First-principles data

GGA-PBEsol gives beta-tungsten diphosphide (+3.38% shear deformation between [100] and [010]) an average nearest-neighbor distance ⟨dNN⟩ of 2.257 angstrom, a minimum first-shell distance around P of 2.160 angstrom and a maximum first-shell bond length around phosphorus of 2.160 angstrom.
GGA-PBEsol gives aluminum orthoniobate (P-4m2) (lattice parameters set to GaNbO4 values) an average nearest-neighbor distance ⟨dNN⟩ of 1.911 angstrom and a ⟨d⟩ from the Al site to its 4 NNs of 1.916 angstrom.
GGA-PBE gives a 2D sheet of Cl1 Cu1 P1 Zn1 (lattice parameters set to MnZnPCl values) an average nearest-neighbor distance ⟨dNN⟩ of 2.328 angstrom, a vertical distance between the top and bottom atoms of 3.186 angstrom and a ⟨d⟩ from the Cu site to its 4 NNs of 2.401 angstrom.
GGA-PBE predicts that Mo1 Nb1 (Pm-3m) (lattice parameters set to WMo values) has an average nearest-neighbor distance ⟨dNN⟩ of 2.748 angstrom and a ⟨d⟩ from the Nb site to its 8 NNs of 2.748 angstrom.
GGA-PBE predicts that a 2D sheet of Pb1 Pt1 Se4 (lattice parameters set to SnPtSe4 values) has an average nearest-neighbor distance ⟨dNN⟩ of 2.576 angstrom, a vertical distance between the top and bottom atoms of 3.176 angstrom and a ⟨d⟩ from the Pb site to its 6 NNs of 2.803 angstrom.
GGA-PBE gives Al1 Ga2 In1 O6 (Cm) (-3% [100] uniaxial strain, lateral dimensions fixed) an average nearest-neighbor distance ⟨dNN⟩ of 1.886 angstrom, a minimum first-shell distance around Al of 1.883 angstrom and a maximum first-shell bond length around aluminum of 2.075 angstrom.
r²SCAN predicts that Co4 Nb1 W1 (P-6m2) (+3.6% shear deformation between [0001] and [1-100]) has an average nearest-neighbor distance ⟨dNN⟩ of 2.440 angstrom and a maximum first-shell bond length around tungsten of 2.905 angstrom.
GGA-PBEsol predicts that Ge2 Ni1 Pt1 (Pmn21) (+5.4% shear deformation between [010] and [001]) has an average nearest-neighbor distance ⟨dNN⟩ of 2.409 angstrom, a minimum first-shell distance around Pt of 2.377 angstrom and a maximum first-shell bond length around platinum of 2.934 angstrom.
r²SCAN predicts that a 2D sheet of Hf1 Se2 Te2 V1 has an average nearest-neighbor distance ⟨dNN⟩ of 2.641 angstrom, a vertical distance between the top and bottom atoms of 3.367 angstrom, a unit-cell edge length a of 3.714 angstrom, a unit cell dimension b of 6.431 angstrom and a ⟨d⟩ from the V site to its 6 NNs of 2.671 angstrom.
GGA-PBE predicts that Cr1 Hf1 N3 Nb1 (I4mm) (lattice parameters set to HfTiNbN3 values) has an average nearest-neighbor distance ⟨dNN⟩ of 2.097 angstrom and a ⟨d⟩ from the Cr site to its 6 NNs of 2.211 angstrom.
GGA-PBE gives In2AlAs3 (P3m1) (on the lattice of In2GaAs3) an average nearest-neighbor distance ⟨dNN⟩ of 2.581 angstrom and a ⟨d⟩ from the Al site to its 4 NNs of 2.552 angstrom.
GGA-PBEsol predicts that Al1 In1 O3 (R3c) (lattice parameters set to ScInO3 values) has an average nearest-neighbor distance ⟨dNN⟩ of 1.992 angstrom and a ⟨d⟩ from the Al site to its 6 NNs of 2.089 angstrom.
GGA-PBE predicts that α-anhydrous cadmium sulfate (+3% equibiaxial strain in (001), other strain components zero) has an average nearest-neighbor distance ⟨dNN⟩ of 1.637 angstrom, a minimum first-shell distance around O of 1.486 angstrom and a maximum first-shell bond length around oxygen of 1.518 angstrom.
rev-vdW-DF2 gives a 2D sheet of GST-124 an average nearest-neighbor distance ⟨dNN⟩ of 2.981 angstrom, a vertical distance between the top and bottom atoms of 11.15 angstrom, a unit-cell edge length a of 4.237 angstrom and a mean first-shell distance at the Te site of 3.040 angstrom.
GGA-PBE predicts that Mo1 N6 W5 (Pmm2) (+2.25% shear deformation between [010] and [001]) has an average nearest-neighbor distance ⟨dNN⟩ of 2.152 angstrom, a minimum first-shell distance around Mo of 2.196 angstrom and a maximum first-shell bond length around molybdenum of 2.535 angstrom.
GGA-PBEsol gives wurtzite cadmium monosulfide (+2% equibiaxial strain in (10-10), other strain components zero) an average nearest-neighbor distance ⟨dNN⟩ of 2.554 angstrom, a minimum first-shell distance around S of 2.554 angstrom and a maximum first-shell bond length around sulfur of 2.568 angstrom.
r²SCAN gives a 2D sheet of Cd1 Mo1 O6 W1 an average nearest-neighbor distance ⟨dNN⟩ of 1.902 angstrom, a vertical distance between the top and bottom atoms of 7.851 angstrom, a unit-cell edge length a of 4.896 angstrom and a ⟨d⟩ from the W site to its 4 NNs of 1.900 angstrom.
r²SCAN predicts that a 2D sheet of tin(II) oxide (uniaxial strain εxx = +1%, x ∥ shortest lattice vector) has an average nearest-neighbor distance ⟨dNN⟩ of 2.220 angstrom, a vertical distance between the top and bottom atoms of 2.354 angstrom, a minimum first-shell distance around Sn of 2.220 angstrom, a maximum first-shell bond length around tin of 2.231 angstrom and a transverse in-plane strain ε_trans of -0.990 %.
GGA-PBE gives Gd2 Ge2 Mg1 (P4/mbm) (+1.5% [001] uniaxial strain, lateral dimensions fixed) an average nearest-neighbor distance ⟨dNN⟩ of 2.808 angstrom, a minimum first-shell distance around Ge of 2.556 angstrom and a maximum first-shell bond length around germanium of 2.556 angstrom.
GGA-PBEsol gives a 2D sheet of Br4 Cd1 Pb1 (strained +1% along both in-plane axes) an average nearest-neighbor distance ⟨dNN⟩ of 2.822 angstrom, a vertical distance between the top and bottom atoms of 3.243 angstrom, a minimum first-shell distance around Br of 2.770 angstrom and a maximum first-shell bond length around bromine of 3.026 angstrom.
PBE+D3(BJ) predicts that In1 Sb1 Se2 Te1 (R3m) (lattice parameters set to BiSbSe2Te values) has an average nearest-neighbor distance ⟨dNN⟩ of 2.845 angstrom and a ⟨d⟩ from the In site to its 6 NNs of 2.927 angstrom.
GGA-PBEsol predicts that InGaAsSb (Pm) (-4.5% biaxial strain in the (010) plane, other dimensions held) has an average nearest-neighbor distance ⟨dNN⟩ of 2.480 angstrom, a minimum first-shell distance around As of 2.378 angstrom and a maximum first-shell bond length around arsenic of 2.575 angstrom.
r²SCAN predicts that Cd4 S1 Se2 Te1 (Pm) (+2% equibiaxial strain in (001), other strain components zero) has an average nearest-neighbor distance ⟨dNN⟩ of 2.658 angstrom, a minimum first-shell distance around Se of 2.655 angstrom and a maximum first-shell bond length around selenium of 2.728 angstrom.
PBE+D3(BJ) predicts that Re1 S2 Se2 Ti1 (R3m) (lattice parameters set to WReS2Se2 values) has an average nearest-neighbor distance ⟨dNN⟩ of 2.433 angstrom and a ⟨d⟩ from the Ti site to its 6 NNs of 2.454 angstrom.
GGA-PBEsol predicts that a sheet of VWSe4 (+2% biaxial strain in its plane) has an average nearest-neighbor distance ⟨dNN⟩ of 2.495 angstrom, a vertical distance between the top and bottom atoms of 3.216 angstrom, a minimum first-shell distance around Se of 2.478 angstrom and a maximum first-shell bond length around selenium of 2.531 angstrom.
GGA-PBEsol gives Ba1 Ca1 O6 Ti2 (I-42m) (lattice parameters set to SrCaTi2O6 values) an average nearest-neighbor distance ⟨dNN⟩ of 2.063 angstrom and a ⟨d⟩ from the Ba site to its 12 NNs of 2.737 angstrom.
GGA-PBE gives a 2D sheet of ordered Sn0.5Ge0.5S (lattice parameters set to SnGeSe2 values) an average nearest-neighbor distance ⟨dNN⟩ of 2.486 angstrom, a vertical distance between the top and bottom atoms of 2.633 angstrom and a mean first-shell distance at the S site of 2.791 angstrom.
GGA-PBE gives Co5 Ni1 Ti4 (P4/mmm) (+2.4% [100] uniaxial strain, lateral dimensions fixed) an average nearest-neighbor distance ⟨dNN⟩ of 2.544 angstrom, a minimum first-shell distance around Co of 2.506 angstrom and a maximum first-shell bond length around cobalt of 3.074 angstrom.
GGA-PBE predicts that a 2D sheet of Hf1 S2 Se2 Sn1 has an average nearest-neighbor distance ⟨dNN⟩ of 2.590 angstrom, a vertical distance between the top and bottom atoms of 3.087 angstrom, a unit-cell edge length a of 3.720 angstrom, a unit cell dimension b of 6.606 angstrom and a ⟨d⟩ from the Hf site to its 6 NNs of 2.641 angstrom.
GGA-PBE predicts that Al3 N4 Y1 (C2/m) (lattice parameters set to YSc3N4 values) has an average nearest-neighbor distance ⟨dNN⟩ of 1.992 angstrom and a ⟨d⟩ from the Al site to its 6 NNs of 2.269 angstrom.
GGA-PBE predicts that In1 Na1 O1 (P4/mmm) (+1.5% equibiaxial strain in (001), other strain components zero) has an average nearest-neighbor distance ⟨dNN⟩ of 2.321 angstrom, a minimum first-shell distance around O of 2.256 angstrom and a maximum first-shell bond length around oxygen of 2.452 angstrom.
r²SCAN gives Hf2TiVN4 (P4mm) (-3.6% uniaxial strain along [100], other dimensions held) an average nearest-neighbor distance ⟨dNN⟩ of 2.068 angstrom, a minimum first-shell distance around Ti of 1.980 angstrom and a maximum first-shell bond length around titanium of 2.353 angstrom.